Compound	Case	Functional	Remark	Result
pristine am-Al2O3 surface	P atom (bonded to 3 H, and to Al of the surface) of intact adsorbed PH3, coverage = 0.90/nm2	r²SCAN ΔSCF on r²SCAN+rVV10 geometries	its lab check passed, but had no case like this; one small patch, and a learned potential made the glass	P 2p3/2 binding energy (referenced to the vacuum level of the adsorbate-free surface, calibrated to one measured line) 137.97 eV
Si4O5N2-covered Si(001)	added P atom (bonded to 3 Si at 2.24 to 2.26 Å; 0.9 Å into the Si from the interface) at a Si dangling bond (backed by three Si, a centre of the Pb family) with P in place of the Si (charge 0; 0.9 Å into the Si from the interface) in a stack	HSE06 ΔSCF	atoms' shifts narrowly missed their lab check; one small model of the interface	P 2p3/2 BE (vs. Si VBM, calibrated to one measured peak) 128.22 eV
lanthanum-doped HfO2/SiO2 on (001) silicon	added P atom (bonded to 1 O at 1.65 Å and 2 Si at 2.33 Å; 0.3 Å into the Si from the Si/SiO2 interface at the channel's lower face) at a Si dangling bond (backed by two Si and one O) with P in place of the Si (charge 0; 0.3 Å into the Si from the Si/SiO2 interface at the channel's lower face) in a stack	PBEsol ΔSCF on HSE06 geometries	atoms' shifts narrowly missed their lab check; one small model of the interface	P 2p3/2 BE (vs. Si VBM, calibrated to one measured peak) 129.97 eV